First-principles data

Calculations on an O vacancy in the interface region of SiO2 on Si(001), model 2 (1.4 Å into the Si from interface 1, total charge 0, reaction: Si-Si + H2O → Si-OH + H-Si) with DFT-HSE06 (remark: one path at one site in one model; may include a change elsewhere in the stack; not checked against measurements) yield a relative energy of the initial state (zero: separated neutral site and H2O gas molecule) of 0.05 eV, a transition-state energy, E_TS, with the bare neutral site and H2O in the gas phase as the energy zero of 1.40 eV and a FS energy referenced to the separated reactants, neutral site and gas-phase H2O of 0.10 eV.
With r2SCAN+rVV10, we obtain for regular Ga-O bonding site near the all-amorphous interface of Al2O3 on InGa3Zn2O8 (0.9 Å into the amorphous InGa3Zn2O8 from interface 2, total charge 0, reaction: Ga-O + H2O → Ga-OH + H-O) (remark: one path at one site in one model; the reactants have a lower arrangement; not checked against measurements) a relative energy of the initial state (zero: separated neutral site and H2O gas molecule) of 0.44 eV.
With r2SCAN+rVV10, we obtain for a regular Al-Sn bond near the interface of amorphous Al2O3 on SnO(001) (0.7 Å into the SnO from interface 1, total charge 0, reaction: Al-Sn + H2O → Al-OH + H-Sn) (remark: one path at one site in one model; an end point may not be fully relaxed; the reactants have a lower arrangement; not checked against measurements) a relative energy of the initial state (zero: separated neutral site and H2O gas molecule) of -0.56 eV.
With r2SCAN+rVV10, we obtain for O vacancy in the vicinity of the a-InGaZnO4/a-SiO2 interface (model no. 2) (5.4 Å into the amorphous SiO2 from interface 1, total charge 0, reaction: Si-Si + H2O → Si-OH + H-Si) (remark: one path at one site in one model; may include a change elsewhere in the stack; not checked against measurements) a relative energy of the initial state (zero: separated neutral site and H2O gas molecule) of -0.78 eV, a transition-state energy, E_TS, with the bare neutral site and H2O in the gas phase as the energy zero of 1.66 eV and a FS energy referenced to the separated reactants, neutral site and gas-phase H2O of -0.80 eV.
Calculations on regular Al-O bonding site near the all-amorphous interface of Al2O3 on SiO2 (0.6 Å into the amorphous Al2O3 from interface 1, total charge 0, reaction: Al-O + H2O → Al-OH + H-O) with RPBE (remark: one path at one site in one model; the bonds that change differ from those named; an end point may not be fully relaxed; not checked against measurements) yield a relative energy of the initial state (zero: separated neutral site and H2O gas molecule) of -0.08 eV.
With RPBE, we obtain for an O vacancy near the interface of SiO2 on both polar faces of 4H-SiC (0.9 Å into the amorphous SiO2 from interface 1, the Si face, (0001), of 4H-SiC against SiO2, total charge 0, reaction: Si-Si + H2O → Si-OH + H-Si) (remark: one path at one site in one model; the bonds that change differ from those named; an end point may not be fully relaxed; not checked against measurements) a relative energy of the initial state (zero: separated neutral site and H2O gas molecule) of 0.29 eV and a FS energy referenced to the separated reactants, neutral site and gas-phase H2O of 0.48 eV.
Calculations on an O vacancy near the monoclinic-HfO2(001)/amorphous-SiO2 interface (2.2 Å into the amorphous SiO2 from interface 1, total charge 0, reaction: Si-Si + H2O → Si-OH + H-Si) with DFT-r2SCAN (remark: one path at one site in one model; an end point may not be fully relaxed; may include a change elsewhere in the stack; not checked against measurements) yield a relative energy of the initial state (zero: separated neutral site and H2O gas molecule) of -0.26 eV and a FS energy referenced to the separated reactants, neutral site and gas-phase H2O of -1.35 eV.
Calculations on an O vacancy near the interface of orthorhombic Hf0.5Zr0.5O2(100) on amorphous SiO2 (1.8 Å into the amorphous SiO2 from interface 1, total charge 0, reaction: Si-Si + H2O → Si-OH + H-Si) with r2SCAN+rVV10 (remark: one path at one site in one model; the bonds that change differ from those named; not checked against measurements) yield a relative energy of the initial state (zero: separated neutral site and H2O gas molecule) of -1.01 eV, a transition-state energy, E_TS, with the bare neutral site and H2O in the gas phase as the energy zero of 1.14 eV and a FS energy referenced to the separated reactants, neutral site and gas-phase H2O of -0.65 eV.
With RPBE, we obtain for regular Hf-O bonding site near the all-amorphous interface of HfO2 on InGa3Zn2O8 (3.0 Å into the amorphous HfO2 from interface 1, total charge 0, reaction: Hf-O + H2O → Hf-OH + H-O) (remark: one path at one site in one model; may include a change elsewhere in the stack; the reactants have a lower arrangement; not checked against measurements) a relative energy of the initial state (zero: separated neutral site and H2O gas molecule) of 1.22 eV.
Calculations on an O vacancy near the interface of SiO2 on relaxed Si0.25Ge0.75(001) (0.1 Å into the Si0.25Ge0.75 from interface 1, total charge 0, reaction: Si-Si + H2O → Si-OH + H-Si) with DFT-r2SCAN (remark: one path at one site in one model; not checked against measurements) yield a relative energy of the initial state (zero: separated neutral site and H2O gas molecule) of -0.10 eV, a transition-state energy, E_TS, with the bare neutral site and H2O in the gas phase as the energy zero of 1.97 eV and a FS energy referenced to the separated reactants, neutral site and gas-phase H2O of 0.16 eV.
With DFT-r2SCAN, we obtain for regular Al-O bonding site near the all-amorphous interface of Al2O3 on InGaZn4O7 (2.9 Å into the amorphous Al2O3 from interface 1, total charge 0, reaction: Al-O + H2O → Al-OH + H-O) (remark: one path at one site in one model; the bonds that change differ from those named; not checked against measurements) a relative energy of the initial state (zero: separated neutral site and H2O gas molecule) of 0.27 eV and a FS energy referenced to the separated reactants, neutral site and gas-phase H2O of 0.70 eV.
With HISS, we obtain for a regular Zn-O bond near the interface of amorphous HfO2 on amorphous InGaZnO4 (0.4 Å into the amorphous HfO2 from interface 1, total charge 0, reaction: Zn-O + H2O → Zn-OH + H-O) (remark: one path at one site in one model; not checked against measurements) a relative energy of the initial state (zero: separated neutral site and H2O gas molecule) of -0.63 eV, a transition-state energy, E_TS, with the bare neutral site and H2O in the gas phase as the energy zero of 0.93 eV and a FS energy referenced to the separated reactants, neutral site and gas-phase H2O of -0.95 eV.
With RPBE, we obtain for regular Hf-O bonding site near the all-amorphous interface of HfO2 on In2O3 (2.0 Å into the amorphous HfO2 from interface 1, total charge 0, reaction: Hf-O + H2O → Hf-OH + H-O) (remark: one path at one site in one model; the bonds that change differ from those named; may include a change elsewhere in the stack; not checked against measurements) a relative energy of the initial state (zero: separated neutral site and H2O gas molecule) of 1.32 eV, a transition-state energy, E_TS, with the bare neutral site and H2O in the gas phase as the energy zero of 2.40 eV and a FS energy referenced to the separated reactants, neutral site and gas-phase H2O of 1.07 eV.
With HISS, we obtain for a regular Hf-O bond near the interface of HfO2/nitrided SiO2 on Si(001) (1.1 Å into the amorphous SiO2 from interface 2, the first interface of SiO2 with HfO2, total charge 0, reaction: Hf-O + H2O → Hf-OH + H-O) (remark: one path at one site in one model; not checked against measurements) a relative energy of the initial state (zero: separated neutral site and H2O gas molecule) of -0.21 eV.
With DFT-HSE06, we obtain for an O vacancy near the interface of SiO2 on Si-strained Si0.75Ge0.25(001) (0.1 Å into the amorphous SiO2 from interface 1, total charge 0, reaction: Si-Si + H2O → Si-OH + H-Si) (remark: one path at one site in one model; not checked against measurements) a relative energy of the initial state (zero: separated neutral site and H2O gas molecule) of 0.35 eV, a transition-state energy, E_TS, with the bare neutral site and H2O in the gas phase as the energy zero of 1.85 eV and a FS energy referenced to the separated reactants, neutral site and gas-phase H2O of -0.83 eV.